Computed values

Task: estimate the r2SCAN with HSE06 band edges result for Sb on Ge's site in Sr2Ge3O8 (space group C2/m) (site 4h at 0 0.26 0.5, in the growth that favours it most).
Answer: formation energy ΔEf with the Fermi level at the center of the bandgap -0.37 eV

Q: What does r2SCAN with HSE06 band edges give for In-site Mn in InAl3N4 (space group Cm) (in equilibrium with the phases into which the crystal would decompose)?
A: The formation energy ΔEf with the Fermi level at the center of the bandgap is 0.47 eV.

Task: estimate the r2SCAN with HSE06 band edges result for La-site Zr in Ba2LaBiO6 (space group C2/m) (in the growth that favours it most).
Answer: formation energy ΔEf with the Fermi level at the center of the bandgap 0.10 eV

Task: estimate the r2SCAN with HSE06 band edges result for Lu-site Mg in Lu3B5O12 (space group Pmna) (site 8i at 0.14 0.0 0.31, in the growth that favours it most) (remark: further charges may be stable).
Answer: formation energy ΔEf with the Fermi level at the center of the bandgap -0.76 eV